First-principles data

Ge5SiN8 (Pm), +1% uniaxial strain along [010] by PBEsol (remark: doubtful) -> reciprocal of the direction-averaged inverse hole effective mass 1.583 m0